Calculated properties

La-doped m-HfO₂ (P21/c), 6.25 cat% La, with 1.56% compensating O vacancies, clamped to the polar phase's (001) plane at +2% biaxial strain, in its own lowest orientation, one quasi-random Hf30La2O63 cell; HSE06 on r2SCAN+rVV10 geometries (remark: not checked against measurements); calculated bandgap energy (counting any defect levels) 5.06 eV